r²SCAN-D4/SMD//B3LYP-D4 with no outer waters predicts that the aqueous conversion of [Ce(C3H2O4)(OH)(H2O)4]⁺ (distorted pentagonal bipyramidal, singlet, ligand bound by 2 carboxyl O) to [Ce(C3H3O4)(OH)2(H2O)5]⁺ (dodecahedral, singlet, ligand bound by 1 carboxyl O, protonated at carboxyl O) (balanced by liquid water; ligand, in any protonation state: malonate) (remark: not checked against measurements) has a standard Gibbs energy change at 25 °C of 17.6 kJ/mol.

LC-ωPBE-D3(BJ)/SMD//B3LYP-D4 with no outer waters predicts that the aqueous conversion of [VO(C6H5O2)2(H2O)2]⁺ (distorted octahedral, singlet, ligand bound by 2 phenolic O and 1 phenolic OH, protonated at coordinated phenolic O and phenolic O) to [VO(C6H5O2)2(H2O)3]⁺ (octahedral, singlet, ligand bound by 2 phenolic O, protonated at phenolic O ×2) (balanced by liquid water; ligand, in any protonation state: catecholate) (remark: not checked against measurements) has a standard Gibbs energy change at 25 °C of 29.9 kJ/mol.

LC-ωPBE-D3(BJ)/SMD//B3LYP-D4 with no outer waters predicts that the aqueous conversion of [Bi(NH2OH)(OH)(H2O)6]²⁺ (distorted dodecahedral, singlet, ligand bound by 1 amine N, protonated at O on N) to [Bi(NH2OH)(OH)(H2O)5]²⁺ (pentagonal bipyramidal, singlet, ligand bound by 1 O on N, protonated at amine N) (balanced by liquid water; ligand, in any protonation state: hydroxylamine) (remark: not checked against measurements) has a standard Gibbs energy change at 25 °C of -22.6 kJ/mol.

LC-ωPBE-D3(BJ)/SMD//B3LYP-D4 with no outer waters gives the aqueous conversion of [Hg(C2HO4)(H2O)5]⁺ (octahedral, singlet, ligand bound by 1 carboxyl O, protonated at carboxyl O) to [Hg(C2HO4)(H2O)4]⁺ (trigonal bipyramidal, singlet, ligand bound by 1 carboxyl O, protonated at carboxyl O) (balanced by liquid water; ligand, in any protonation state: oxalate) (remark: not checked against measurements) a standard Gibbs energy change at 25 °C of 6.9 kJ/mol.

PBE0-D3(BJ)/SMD//B3LYP-D4 with no outer waters predicts that the aqueous conversion of [MoO(C3H2O4)(OH)(H2O)2] (distorted octahedral, doublet, ligand bound by 2 carboxyl O) to [MoO(C3H3O4)(OH)2(H2O)2] (octahedral, doublet, ligand bound by 1 carboxyl O, protonated at carboxyl O) (balanced by liquid water; ligand, in any protonation state: malonate) (remark: not checked against measurements) has a standard Gibbs energy change at 25 °C of 7.7 kJ/mol.

r²SCAN-D4/SMD//B3LYP-D4 with no outer waters gives the aqueous conversion of [Nb(O2)3(H2O)2]⁻ (roughly dodecahedral, singlet, ligand bound by 6 O) to [Nb(O2)3(H2O)]⁻ (capped octahedral, singlet, ligand bound by 6 O) (balanced by liquid water; ligand, in any protonation state: peroxide) (remark: not checked against measurements) a standard Gibbs energy change at 25 °C of -7.3 kJ/mol.

ωB97M-V/SMD//B3LYP-D4 with 12 explicit outer waters and a learned potential's vibrations predicts that the aqueous conversion of [La(H2PO4)2(H2O)6]⁺ (square antiprismatic, singlet, ligand bound by 2 phosphoryl O, protonated at phosphoryl O ×4) to [La(H2PO4)2(H2O)6]⁺ (capped square antiprismatic, singlet, ligand bound by 3 phosphoryl O, protonated at phosphoryl O ×4) (ligand, in any protonation state: phosphate) (remark: not checked against measurements; unsure by about 10 kJ/mol) has a standard Gibbs energy change at 25 °C of 34.0 kJ/mol.

ωB97M-V/SMD//B3LYP-D4 with 12 explicit outer waters and a learned potential's vibrations predicts that the aqueous conversion of [Mo(C4H4O6)(H2O)3]⁺ (octahedral, quartet, ligand bound by 1 alcohol OH and 2 carboxyl O, protonated at alcohol O and coordinated alcohol O) to [Mo(C4H5O6)(OH)(H2O)4]⁺ (octahedral, quartet, ligand bound by 1 carboxyl O, protonated at alcohol O ×2 and carboxyl O) (balanced by liquid water; ligand, in any protonation state: L-tartrate) (remark: not checked against measurements; unsure by about 10 kJ/mol) has a standard Gibbs energy change at 25 °C of 28.0 kJ/mol.

r²SCAN-D4/SMD//B3LYP-D4 with no outer waters gives the aqueous conversion of [RuO2(C4H4O6)(H2O)] (trigonal bipyramidal, triplet, ligand bound by 1 alcohol O and 1 carboxyl O, protonated at alcohol O and carboxyl O) to [RuO(C4H5O6)(OH)3] (square pyramidal, singlet, ligand bound by 1 alcohol O, protonated at alcohol O and carboxyl O ×2) (balanced by liquid water; ligand, in any protonation state: L-tartrate) (remark: not checked against measurements) a standard Gibbs energy change at 25 °C of 10.1 kJ/mol.

LC-ωPBE-D3(BJ)/SMD//B3LYP-D4 with no outer waters gives the aqueous conversion of [Y(NO3)(OH)(H2O)5]⁺ (distorted dodecahedral, singlet, ligand bound by 2 O) to [Y(NO3)(OH)(H2O)4]⁺ (pentagonal bipyramidal, singlet, ligand bound by 2 O) (balanced by liquid water; ligand, in any protonation state: nitrate) (remark: not checked against measurements) a standard Gibbs energy change at 25 °C of -2.6 kJ/mol.

r²SCAN-D4/SMD//B3LYP-D4 with no outer waters predicts that the aqueous conversion of [Ru(C2O4)2(H2O)2]²⁻ (octahedral, singlet, ligand bound by 4 carboxyl O) to [Ru(C2O4)2(H2O)3]²⁻ (octahedral, singlet, ligand bound by 3 carboxyl O) (balanced by liquid water; ligand, in any protonation state: oxalate) (remark: not checked against measurements) has a standard Gibbs energy change at 25 °C of 30.3 kJ/mol.

r²SCAN-D4/SMD//B3LYP-D4 with no outer waters gives the aqueous conversion of [Hf(C4H3O5)(OH)(H2O)3] (distorted capped octahedral, singlet, ligand bound by 1 alcohol O and 2 carboxyl O) to [Hf(C4H4O5)(OH)2(H2O)2] (pentagonal bipyramidal, singlet, ligand bound by 1 alcohol OH and 2 carboxyl O, protonated at coordinated alcohol O) (balanced by liquid water; ligand, in any protonation state: L-malate) (remark: not checked against measurements) a standard Gibbs energy change at 25 °C of -4.3 kJ/mol.

ωB97M-V/SMD//B3LYP-D4 with 12 explicit outer waters and a learned potential's vibrations gives the aqueous conversion of [Ba(OH)(H2O)7]⁺ (square antiprismatic, singlet) to [Ba(OH)(H2O)7]⁺ (dodecahedral, singlet) (remark: not checked against measurements; unsure by about 10 kJ/mol) a standard Gibbs energy change at 25 °C of 15.0 kJ/mol.

LC-ωPBE-D3(BJ)/SMD//B3LYP-D4 with no outer waters predicts that the aqueous conversion of [TiCl4(OH)(H2O)]²⁻ (octahedral, doublet) to [TiCl4(OH)]²⁻ (trigonal bipyramidal, doublet) (reaction balanced with liquid water) (remark: not checked against measurements) has a standard Gibbs energy change at 25 °C of 2.7 kJ/mol.

r²SCAN-D4/SMD//B3LYP-D4 with no outer waters predicts that the aqueous conversion of [Pb(C6H6O7)(H2O)5] (distorted pentagonal pyramidal, singlet, ligand bound by 1 carboxyl O, protonated at alcohol O and carboxyl O) to [Pb(C6H6O7)(H2O)3] (square pyramidal, singlet, ligand bound by 1 alcohol OH and 1 carboxyl O, protonated at carboxyl O and coordinated alcohol O) (balanced by liquid water; ligand, in any protonation state: citrate) (remark: not checked against measurements) has a standard Gibbs energy change at 25 °C of -1.1 kJ/mol.

ωB97M-V/SMD//B3LYP-D4 with 12 explicit outer waters and a learned potential's vibrations gives the aqueous conversion of [MoO(C4H4O6)(OH)(H2O)2] (octahedral, doublet, ligand bound by 1 alcohol O and 1 carboxyl O, protonated at alcohol O and carboxyl O) to [MoO(C4H4O6)(OH)(H2O)] (octahedral, doublet, ligand bound by 1 alcohol O, 1 alcohol OH and 1 carboxyl O, protonated at carboxyl O and coordinated alcohol O) (balanced by liquid water; ligand, in any protonation state: L-tartrate) (remark: not checked against measurements; unsure by about 10 kJ/mol) a standard Gibbs energy change at 25 °C of 6.0 kJ/mol.

ωB97M-V/SMD//B3LYP-D4 with 12 explicit outer waters and a learned potential's vibrations gives the aqueous conversion of [Sn(C2H9N2)(OH)(H2O)2]²⁺ (seesaw, singlet, ligand bound by 1 amine N, protonated at amine N) to [Sn(C2H8N2)(H2O)2]²⁺ (seesaw, singlet, ligand bound by 2 amine N) (balanced by liquid water; ligand, in any protonation state: ethylenediamine) (remark: not checked against measurements; unsure by about 10 kJ/mol) a standard Gibbs energy change at 25 °C of 14.0 kJ/mol.

PBE0-D3(BJ)/SMD//B3LYP-D4 with no outer waters predicts that the aqueous conversion of [Sr(C4H4O6)(OH)(H2O)5]⁻ (distorted pentagonal bipyramidal, singlet, ligand bound by 1 carboxyl O, protonated at alcohol O ×2) to [Sr(C4H4O6)(OH)(H2O)4]⁻ (capped octahedral, singlet, ligand bound by 2 carboxyl O, protonated at alcohol O ×2) (balanced by liquid water; ligand, in any protonation state: L-tartrate) (remark: not checked against measurements) has a standard Gibbs energy change at 25 °C of 7.9 kJ/mol.

ωB97M-V/SMD//B3LYP-D4 with 12 explicit outer waters and a learned potential's vibrations predicts that the aqueous conversion of [Co(C6H15NO3)(H2O)2]²⁺ (octahedral, quartet, ligand bound by 3 alcohol OH and 1 amine N, protonated at coordinated alcohol O ×3) to [Co(C6H15NO3)(H2O)3]²⁺ (octahedral, quartet, ligand bound by 2 alcohol OH and 1 amine N, protonated at alcohol O and coordinated alcohol O ×2) (balanced by liquid water; ligand, in any protonation state: triethanolamine) (remark: not checked against measurements; unsure by about 10 kJ/mol) has a standard Gibbs energy change at 25 °C of 7.0 kJ/mol.

r²SCAN-D4/SMD//B3LYP-D4 with no outer waters predicts that the aqueous conversion of [Y(C2H5O7P2)(H2O)6] (square antiprismatic, singlet, ligand bound by 2 phosphoryl O, protonated at alcohol O and phosphoryl O) to [Y(C2H5O7P2)(H2O)5] (dodecahedral, singlet, ligand bound by 3 phosphoryl O, protonated at alcohol O and phosphoryl O) (balanced by liquid water; ligand, in any protonation state: 1-hydroxyethane-1,1-diphosphonate) (remark: not checked against measurements) has a standard Gibbs energy change at 25 °C of 0.4 kJ/mol.

ωB97M-V/SMD//B3LYP-D4 with no outer waters predicts that the aqueous conversion of [Mn(C6H6O7)(H2O)3] (octahedral, sextet, ligand bound by 1 alcohol OH and 2 carboxyl O, protonated at carboxyl O and coordinated alcohol O) to [Mn(C6H6O7)(H2O)5] (octahedral, sextet, ligand bound by 1 carboxyl O, protonated at alcohol O and carboxyl O) (balanced by liquid water; ligand, in any protonation state: citrate) (remark: not checked against measurements) has a standard Gibbs energy change at 25 °C of 15.7 kJ/mol.

PBE0-D3(BJ)/SMD//B3LYP-D4 with no outer waters gives the aqueous conversion of [Co(C2HO4)(H2O)5]²⁺ (octahedral, singlet, ligand bound by 1 carboxyl O, protonated at carboxyl O) to [Co(C2HO4)(H2O)4]²⁺ (octahedral, singlet, ligand bound by 2 carboxyl O, protonated at carboxyl O) (balanced by liquid water; ligand, in any protonation state: oxalate) (remark: not checked against measurements) a standard Gibbs energy change at 25 °C of -3.2 kJ/mol.

ωB97M-V/SMD//B3LYP-D4 with no outer waters predicts that the aqueous conversion of [Ag(C2H4NO2)2]⁻ (distorted T-shaped, singlet, ligand bound by 2 amine N and 1 carboxyl O) to [Ag(C2H4NO2)2]⁻ (seesaw, singlet, ligand bound by 2 amine N and 2 carboxyl O) (ligand, in any protonation state: glycinate) (remark: not checked against measurements) has a standard Gibbs energy change at 25 °C of 1.8 kJ/mol.

r²SCAN-D4/SMD//B3LYP-D4 with no outer waters predicts that the aqueous conversion of [Ti(C5H7O2)2(H2O)2]²⁺ (octahedral, singlet, ligand bound by 4 carbonyl O) to [Ti(C5H7O2)2(H2O)3]²⁺ (capped trigonal prismatic, singlet, ligand bound by 4 carbonyl O) (balanced by liquid water; ligand, in any protonation state: acetylacetonate) (remark: not checked against measurements) has a standard Gibbs energy change at 25 °C of 14.0 kJ/mol.

ωB97M-V/SMD//B3LYP-D4 with no outer waters predicts that the aqueous conversion of [Pb(C3H3O4)(H2O)3]⁺ (roughly square pyramidal, singlet, ligand bound by 2 carboxyl O, protonated at carboxyl O) to [Pb(C3H3O4)(H2O)5]⁺ (capped trigonal prismatic, singlet, ligand bound by 2 carboxyl O, protonated at carboxyl O) (balanced by liquid water; ligand, in any protonation state: malonate) (remark: not checked against measurements) has a standard Gibbs energy change at 25 °C of 13.2 kJ/mol.

PBE0-D3(BJ)/SMD//B3LYP-D4 with no outer waters predicts that the aqueous conversion of [Cd(C6H6O7)(H2O)3] (distorted octahedral, singlet, ligand bound by 1 alcohol OH and 2 carboxyl O, protonated at carboxyl O and coordinated alcohol O) to [Cd(C6H6O7)(H2O)4] (octahedral, singlet, ligand bound by 2 carboxyl O, protonated at alcohol O and carboxyl O) (balanced by liquid water; ligand, in any protonation state: citrate) (remark: not checked against measurements) has a standard Gibbs energy change at 25 °C of 18.5 kJ/mol.

ωB97M-V/SMD//B3LYP-D4 with 12 explicit outer waters and a learned potential's vibrations gives the aqueous conversion of [Pb(CH2N5)(OH)(H2O)3] (square pyramidal, singlet, ligand bound by 1 ring N) to [Pb(CH2N5)(OH)(H2O)2] (seesaw, singlet, ligand bound by 1 ring N) (balanced by liquid water; ligand, in any protonation state: 5-aminotetrazolate) (remark: not checked against measurements; unsure by about 10 kJ/mol) a standard Gibbs energy change at 25 °C of 9.0 kJ/mol.

LC-ωPBE-D3(BJ)/SMD//B3LYP-D4 with no outer waters gives the aqueous conversion of [Cu(NO3)3(H2O)2]⁻ (square pyramidal, doublet, ligand bound by 3 O) to [Cu(NO3)3(H2O)]⁻ (square pyramidal, doublet, ligand bound by 4 O) (balanced by liquid water; ligand, in any protonation state: nitrate) (remark: not checked against measurements) a standard Gibbs energy change at 25 °C of -7.5 kJ/mol.

r²SCAN-D4/SMD//B3LYP-D4 with no outer waters predicts that the aqueous conversion of [Cr(C4H3O6)(H2O)3] (octahedral, quartet, ligand bound by 1 alcohol O and 2 carboxyl O, protonated at alcohol O) to [Cr(C4H4O6)(OH)(H2O)3] (octahedral, quartet, ligand bound by 1 alcohol O and 1 carboxyl O, protonated at alcohol O and carboxyl O) (balanced by liquid water; ligand, in any protonation state: L-tartrate) (remark: not checked against measurements) has a standard Gibbs energy change at 25 °C of 34.5 kJ/mol.

ωB97M-V/SMD//B3LYP-D4 with no outer waters gives the aqueous conversion of [Hg(C3H3O4)(H2O)4]⁺ (distorted trigonal bipyramidal, singlet, ligand bound by 1 carboxyl O, protonated at carboxyl O) to [Hg(C3H3O4)(H2O)3]⁺ (tetrahedral, singlet, ligand bound by 1 carboxyl O, protonated at carboxyl O) (balanced by liquid water; ligand, in any protonation state: malonate) (remark: not checked against measurements) a standard Gibbs energy change at 25 °C of 3.3 kJ/mol.

PBE0-D3(BJ)/SMD//B3LYP-D4 with no outer waters gives the aqueous conversion of [Ga(CH2N5)(CH3N5)(OH)2(H2O)] (trigonal bipyramidal, singlet, ligand bound by 2 ring N, protonated at ring N) to [Ga(CH3N5)2(OH)3] (trigonal bipyramidal, singlet, ligand bound by 2 ring N, protonated at ring N ×2) (balanced by liquid water; ligand, in any protonation state: 5-aminotetrazolate) (remark: not checked against measurements) a standard Gibbs energy change at 25 °C of 3.5 kJ/mol.

LC-ωPBE-D3(BJ)/SMD//B3LYP-D4 with no outer waters predicts that the aqueous conversion of [Zr(C6H6NO6)(OH)(H2O)3] (dodecahedral, singlet, ligand bound by 1 amine N and 3 carboxyl O) to [Zr(C6H6NO6)(OH)(H2O)2] (capped octahedral, singlet, ligand bound by 1 amine N and 3 carboxyl O) (balanced by liquid water; ligand, in any protonation state: nitrilotriacetate) (remark: not checked against measurements) has a standard Gibbs energy change at 25 °C of -5.8 kJ/mol.